Simulation summary

| Compound | Case | Theory | Remark | Result |
|---|---|---|---|---|
| amorphous SiO2 with 4.1 F per nm² | etch step (*O)3SiF + ClF3(g) → (*O)2SiF2 + *OClF2 (ClF3 breaking the Si-O back bond), at the Si that starts bonded to F at 1.56, O at 1.61, O at 1.62 and O at 1.64 Å, whose 1.64 Å bond breaks, 1.45 nm² cell | HSE06-D3(BJ)//r2SCAN+rVV10 | r2SCAN+rVV10 missed its lab check on barriers; a lower path may exist; one patch of a glass that a learned potential made; one site of one small amorphous model; the surface is metastable, as it has a lower form | activation barrier (from the adsorbed state) 1.01 eV; transition-state energy (relative to the separated reactants) 0.63 eV; reverse barrier 1.83 eV; overall barrier (largest rise from any state to a later one) 1.01 eV |
| Ge(111), with one H on each top Ge atom | etch step (*Ge)SiH2F + HF(g) → *GeH + SiH2F2(g) (HF breaking the last Si-Ge back bond), 1.25 nm² cell | rev-vdW-DF2//r2SCAN+rVV10 | r2SCAN+rVV10 missed its lab check on barriers | activation barrier (from the adsorbed state) 1.26 eV; transition-state energy (relative to the separated reactants) 0.99 eV; reverse barrier (from the adsorbed products) 2.14 eV |
| Si(001)-(2×1) with SB steps having rebonded edges and H passivation away from the reaction site | reaction GeH3Cl(g) → GeH3* + Cl* (dissociative adsorption) at two neighbouring rebonded atoms at a step's foot (bare Si and bare Si), 4.73 nm² supercell | rev-vdW-DF2//r2SCAN+rVV10 | r2SCAN+rVV10 missed its lab check on barriers; a lower path may exist | activation barrier (from the adsorbed state) 0.12 eV; transition-state energy (relative to the separated reactants) -0.51 eV; reverse barrier 2.41 eV; overall barrier (largest rise from any state to a later one) 0.12 eV |